Calculated properties

At the rev-vdW-DF2 level, PbLa$_{2}$I$_{2}$ (space group R-3m) (+1% biaxial strain parallel to (001)) shows a volume of 40.5 Å³ per atom.
At the PBEsol level, iron(III) selenide (space group R-3) shows a volume of 16.0 Å³ per atom.
According to SevenNet-0 (machine-learned potential), BaNa2GeSSe3 (space group Cm) (-1% biaxial strain in the (001) plane) has a volume of 27.7 Å³ per atom.
According to PBEsol, ordered LaP$_{0.5}$As$_{0.5}$ (space group Imma) has a volume of 27.6 Å³ per atom.
According to PBEsol, LiC$_{2}$O$_{2}$ (space group C2/m) has a volume of 11.0 Å³ per atom.
At the HSE06 level, CuMn$_{7}$O$_{8}$ (space group P4/mmm) (remark: not the ground state) shows a volume of 10.8 Å³ per atom.
According to PBEsol, NiPd$_{2}$Fe (space group P2/m) (under an applied pressure of 4 GPa) has a volume of 12.8 Å³ per atom.
At the HSE06 level, Ag2ZnSiS4 (space group Pc) (-1.5% uniaxial strain along [010]) shows a volume of 21.0 Å³ per atom.